Simulation summary

BLYP+D3 run on wurtzite MgSe (P63mc) finished: electron effective mass = 0.20 m₀
BLYP+D3(BJ) run on ordered InSe0.5S0.5, 2D form, 2L, θ = 0°, S-over-hollow registry finished: interlayer binding energy Eb of the two sheets = 0.585 J m⁻²